DFT results

Task: estimate the r²SCAN+rVV10 result for Pnma SrZrO3(001) deposited on P-4m2 InGaP2(100) [zincblende (110)].
Answer: work of separation 1.28 J/m^2, shortest nearest-neighbor distance across the interface 1.89 Å and interfacial dipole energy -1.32 eV

Task: estimate the r²SCAN+rVV10 result for Ru(0001) on S-ended Ti2SC(0001) (211 MAX structure).
Answer: work of separation 2.65 J/m^2, effective work of adhesion min(W_sep, 2γ_metal) 2.65 J/m^2, contact angle 101 deg and interface distance d_int 2.11 Å

Task: estimate the r²SCAN+rVV10 result for P-6m2 MoC(10-10) deposited on R-3m Sr2NI(0001) (remark: this method failed a lab check: work of separation).
Answer: work of separation 0.21 J/m^2

Q: What does r²SCAN+rVV10 give for C2/c LuNbO4(010) deposited on Fm-3m Rb2SnCl6(100)?
A: The work of separation is 0.26 J/m^2, the shortest nearest-neighbor distance across the interface is 2.90 Å and the interfacial dipole energy is 1.22 eV.

Q: What does r²SCAN+rVV10 give for Fd-3m ZrMo2(100) deposited on Fm-3m BaSe(100) (remark: this method failed a lab check: work of separation)?
A: The work of separation is 1.24 J/m^2.

Q: What does r²SCAN+rVV10 give for P2_1/m HfSe3(001) deposited on P2/c InTaO4(110)?
A: The work of separation is 0.43 J/m^2, the shortest nearest-neighbor distance across the interface is 3.16 Å and the interfacial dipole energy is -0.77 eV.

Task: estimate the r²SCAN+rVV10 result for Fm-3m RbH(100) deposited on Fm-3m MgO(100).
Answer: work of separation 0.35 J/m^2, shortest nearest-neighbor distance across the interface 2.48 Å and interfacial dipole energy -1.62 eV

Q: What does r²SCAN+rVV10 give for Fm-3m VN(100) deposited on R-3m GeSb2Te4(0001) (remark: this method failed a lab check: work of separation)?
A: The work of separation is 0.51 J/m^2.

Task: estimate the r²SCAN+rVV10 result for Ag(111) on TaC(001) (rock salt structure).
Answer: work of separation 1.68 J/m^2, effective work of adhesion min(W_sep, 2γ_metal) 1.68 J/m^2, contact angle 69 deg and interface distance d_int 2.63 Å

Q: What does r²SCAN+rVV10 give for P-4m2 AlInP2(112) [zincblende (110)] deposited on R-3m RbTbSe2(10-11)?
A: The work of separation is 0.49 J/m^2, the shortest nearest-neighbor distance across the interface is 2.42 Å and the interfacial dipole energy is 1.76 eV.

Q: What does r²SCAN+rVV10 give for I4/mmm MoSi2(001) deposited on P-4m2 InGaSb2(001) [zincblende (100)] (remark: this method failed a lab check: work of separation)?
A: The work of separation is 1.42 J/m^2.

Task: estimate the r²SCAN+rVV10 result for Fm-3m PtSn2(110) deposited on I-42d AgAlTe2(101) (remark: this method failed a lab check: work of separation).
Answer: work of separation 0.59 J/m^2

Task: estimate the r²SCAN+rVV10 result for Pnma Co2Si(001) deposited on P-3m1 PtSe2(0001).
Answer: work of separation 1.29 J/m^2, shortest nearest-neighbor distance across the interface 2.20 Å and work function difference (Co2Si minus PtSe2) -0.10 eV

Task: estimate the r²SCAN+rVV10 result for R3m MoS2(0001) on R-3m LaCuO2(01-12).
Answer: work of separation 0.43 J/m^2, shortest nearest-neighbor distance across the interface 2.89 Å and interfacial dipole energy 0.43 eV

Q: What does r²SCAN+rVV10 give for P3_112 V6C5(0001) deposited on P-3m1 SnSe2(0001) (remark: this method failed a lab check: work of separation)?
A: The work of separation is 1.96 J/m^2.

Task: estimate the r²SCAN+rVV10 result for I4/mmm MoSi2(001) deposited on R-3m AgScO2(01-12) (remark: this method failed a lab check: work of separation).
Answer: work of separation 1.99 J/m^2